LiBa2RuO6 (lithium barium ruthenium oxide) [Fm-3m], Ca replacing Ba, substitution level 1/8 / BLYP / average DOS within approximately ±0.4 eV of the Fermi level: 0.539 states/eV per atom / net spin magnetization integrated over the cell: 0.001 μB / largest on-site spin moment: 0.000 μB
(110) intermetallic MnFe2Ni2 surface [P4/mmm], film 6.9 angstroms in thickness / HSE06 / magnetization M: 2.40 μB per atom
FeCoTe4 [P2/m] / rVV10 / heat of formation: -0.08 eV/atom
Al3In2GaP4As2 [Cm] / LAK (remark: doubtful: it includes the strain energy of another functional's geometry) / heat of formation: -0.57 eV/atom
MgSc3O (magnesium scandium oxide) [Pm-3m], neutral Sc-site vacancy, 40-atom cell, chemical potentials of the pure elements / SevenNet-l3i5 (machine-learned potential) / defect formation energy: 1.77 eV
intermetallic Ta5Nb4Pt, (110)-oriented film, ~9 Å slab cut parallel to {110} of the cubic parent structure, with Hf occupying the outermost Nb sites / BEEF-vdW / average DOS within approximately ±0.2 eV of the Fermi level: 1.296 states/eV per atom
(11-20) MgY2GeO6 surface [R-3], film 10.8 angstroms in thickness / HSE06 / calculated bandgap energy: 5.01 eV
TiWSi (titanium tungsten silicide) [Pnma], neutral Si-on-W antisite, 24-atom cell, chemical potentials of the pure elements / PBEsol / defect formation energy: 0.84 eV